- In2Te5 (diindium pentatelluride) (space group #63), (010)-oriented surface: r2SCAN+rVV10 surface energy γ 0.19 J/m^2
- Ca4Ti4O11 (space group #1), V(O)× center: r2SCAN+U change in net magnetic moment per vacancy 0.00 μ_B
- MgIrIn (space group #47): r2SCAN volume 20.4 Å3/atom
- NbBe4 (space group I4/mmm), (110) surface: r2SCAN electron work function 4.61 eV
- Th2Se5 (space group #60), Sb(Th) center: a hydrogen-like model (on r2SCAN's band mass) (remark: a hydrogen-like estimate) acceptor charge transition level referenced to the VBM 0.00 eV, depth of the defect's deepest level from the nearer band edge 0.00 eV
- MgBeSi2P4 (space group I-4), B on Si's site: the study of a defect (r2SCAN, along one configuration coordinate) Huang-Rhys factor of the defect 8.4, RT width of the acceptor PL band 0.37 eV
- half-Heusler ZrCoSb (space group F-43m), (210) surface, no spin: r2SCAN surface energy γ 2.03 J/m^2
- BaIrIn4 (space group #51): r2SCAN magnetization M 0.00 μB/atom